Calculations on an In atom (bonded to 5 O; 3.57 Å from the defect) at interstitial H (charge -1; as a hydroxyl; nearest metals In at 2.7 Å, Zn at 2.7 Å, Zn at 2.7 Å, Ga at 2.9 Å and Zn at 3.0 Å) in amorphous In-Ga-Zn oxide (In:Ga:Zn = 2:1:2) with r²SCAN (remark: such values missed their lab check, which had only other elements; a learned potential made the glass; metals trap two of the electrons, and in HSE06 such forms are almost never as stable as charge +1; includes a lasting rearrangement of the glass) yield a ¹¹⁵In quadrupolar coupling constant C_Q of 101 MHz and an asymmetry parameter η of the electric field gradient tensor of 0.67.
Calculations on the gas-phase ion-pair formation e⁻ + Si(NMe2) → Si⁻ + NMe2⁺ (rearranged) + e⁻ with r²SCAN-D4//ωB97X-D3(BJ) (remark: not checked against measurements) yield a 0 K thermochemical threshold energy of 8.26 eV.
Calculations on a native zirconium interstitial (Zr_i) in m-ZrO2 (total spin moment of 0 μB in the 0 charge state and 1 μB in the -1 charge state, with a metastable structure in the 0 charge state) with DD-r²SCAN yield a ΔQ in the one-dimensional configuration coordinate diagram (0/-1) of 7.40 amu^½ Å and a maximum atomic displacement between charge states 0 and -1 of 0.65 angstrom.
With DD-RSH-CAM, we obtain for substitutional iridium on the boron site (Ir_B) in c-BN a closest iridium–nitrogen distance, charge state +2 of 1.82 angstrom, a distance of the Ir atom from the lattice site, charge +2 of 0.02 angstrom, a closest iridium–nitrogen distance, charge state +1 of 1.85 angstrom, a distance of the Ir atom from the lattice site, charge +1 of 0.09 angstrom, a closest iridium–nitrogen distance, charge state 0 of 1.88 angstrom and a distance of the Ir atom from the lattice site, charge 0 of 0.00 angstrom.
With PBEsol, we obtain for rock salt AlN with In on 4.17% of the cation sites and Gd on 4.17% of the cation sites (stress-free, one quasi-random Al44In2Gd2N48 cell) (remark: not checked against measurements) a lattice parameter a of 4.132 angstrom.
Calculations on substitutional P on the Si site with added H near the Al2O3/Si(001) interface (top interface Al2O3/Si(001), no. 1, 3.2 Å on the Si side) with HSE06 (remark: one site in one model; the passivant doesn't stay bonded at the defect; this method missed its lab check) yield a (+2/0) charge transition level above the Si VBM of 0.09 eV.
With HSE06 on r²SCAN geometries, we obtain for an In atom (bonded to 5 O and 1 H; to 5 O without the defect; 2.03 Å from the defect) at interstitial H (charge -1; as H on metal; nearest metals In at 1.9 Å, In at 2.0 Å, Zn at 2.5 Å, Zn at 2.8 Å and In at 3.0 Å) in amorphous In-Zn oxide (In:Zn = 2:1) (remark: such values missed their lab check, which had only other elements; a learned potential made the glass; usually not the lowest form at this charge) a ¹¹⁵In quadrupolar coupling constant C_Q of 139 MHz.
With HSE06 on r²SCAN geometries, we obtain for an O atom (bonded to 2 Ga and 1 Zn at 1.82 to 1.99 Å) in In-Ga-Zn oxide (amorphous, 3:2:1 metal atomic ratio) (melt-quench model no. 8, without defects) (remark: such values missed their lab check; a learned potential made the glass) a NQCC C_Q for ¹⁷O of 5.44 MHz.
With r²SCAN+rVV10, we obtain for a lone Ni atom adsorbed on Cu(110) with both in-plane lattice constants expanded by 1.5% (remark: this method missed its lab check on metal adatoms; one such structure, met by chance) an adsorption energy from the free atom, once it has entered or rearranged the surface of -4.002 eV.
With LC-ωPBE-D3(BJ)/SMD//B3LYP-D4, we obtain for the reaction of HF with Ga(OH)2(H2O)–PH2 (model compound for GaP) that cleaves the Ga–P linkage in aqueous solution (1 additional explicit water molecule(s), 1 M etchant, pathway starting with coordination of the new group to the metal) (remark: this method missed its lab check; includes the metal's uptake of water; the metal may hold too few waters) a relative Gibbs energy of the post-reaction complex (25 °C, separated reactants as zero) of -15.5 kJ/mol.
With transition-state theory on r²SCAN+rVV10, we obtain for the ligand transfer F* + SOCl2 → Cl* + SOFCl, which hands Cl to a top Zn atom (originally bonded to 5 F) on (110) ZnF2 (lateral cell area of 1.65 nm²) (remark: this method missed its lab check on barriers; a lower path may exist; the products lie above the transition state) a log10 of the rate of passing over the activation barrier in s⁻¹ per available site, gas reactant at 1 Torr, 250 °C of 2.9, a log10 of the rate of passing over the activation barrier in s⁻¹ per available site, gas reactant at 1 Torr, 350 °C of 2.6, a log10 of the rate coefficient in s⁻¹ for crossing the activation barrier from the adsorbed state, 150 °C of 2.8, a log10 of the rate coefficient in s⁻¹ for crossing the activation barrier from the adsorbed state, 250 °C of 4.8 and a log10 of the rate coefficient in s⁻¹ for crossing the activation barrier from the adsorbed state, 350 °C of 6.1.
Calculations on a Zn atom (bonded to 3 O; to 4 O without the defect; 2.38 Å from the defect) at interstitial H (charge -1; as a hydroxyl; nearest metals Zn at 2.2 Å, Zn at 2.4 Å, Ga at 2.4 Å, Zn at 2.7 Å and Zn at 2.8 Å) in In-Ga-Zn oxide (amorphous, 1:3:6 metal atomic ratio) with r²SCAN (remark: such values missed their lab check; a learned potential made the glass; metals trap two of the electrons, and in HSE06 such forms are almost never as stable as charge +1; includes a lasting rearrangement of the glass) yield a QCC C_Q for Zn-67 of 19.9 MHz and an asymmetry parameter η of the electric field gradient tensor of 0.73.